Task: estimate the r2SCAN+rVV10 result for double perovskite Pb2MgTeO6 (Fm-3m, #225).
Answer: total magnetic moment per atom 0.00 Bohr magnetons per atom

Q: What does r²SCAN give for tetragonal KScCl2F2 (P4/mmm, #123)?
A: The total magnetic moment per atom is 0.00 Bohr magnetons per atom.

Q: What does r²SCAN give for orthorhombic Li2SiO3 (dilithium metasilicate) (Cmc21, #36)?
A: The total magnetic moment per atom is 0.00 Bohr magnetons per atom.

Q: What does r²SCAN give for NaSbAsF7 (P1)?
A: The total magnetic moment per atom is 0.00 Bohr magnetons per atom.